1. In2La5Ge in Pbam: r²SCAN magnetization M 0.0 μB/atom
2. Bi3O2S3 in I4/mmm: r2SCAN+D4 magnetization M 0.0 μB/atom
3. Sc4GeSe3 in I4/mmm: r2SCAN+rVV10 magnetization M 0.0 μB/atom
4. V12ZnSr3O32 in Cm: r2SCAN+U (remark: the magnetic order is undecided) magnetization M 0.1 μB/atom
5. tetraarsenic tetraselenide (As4Se4) in P21/c: r2SCAN+D4 magnetization M 0.0 μB/atom
6. Al2Ge2O7 in P21/c: r2SCAN+rVV10 magnetization M 0.0 μB/atom
7. Bi2AgAc in P4/nmm: r2SCAN+rVV10 magnetization M 0.0 μB/atom
8. AgCu in P4/nmm: r²SCAN magnetization M 0.0 μB/atom
9. W2MnYO8 in Pc: r2SCAN+U magnetization M 0.0 μB/atom
10. PdSm4O7 in P-1: r²SCAN (remark: 4f moments left out) magnetization M 0.0 μB/atom
11. theta-alumina in C2/m: r²SCAN magnetization M 0.0 μB/atom
12. Ca7GeRu16O48 in Cm: r²SCAN magnetization M 0.0 μB/atom